DFT-r2SCAN run on FeNi5 (Cmmm) finished: mean atomic volume = 10.7 A^3/atom
DFT-r2SCAN run on Ni3Cu (#221) finished: mean atomic volume = 10.7 A^3/atom